1. gaseous Zr(OMe)4(CO)⁺, doublet, cation of: carbonyltetramethoxozirconium: ωB97X-D3(BJ) max. bond angle O-Zr-O 121 degrees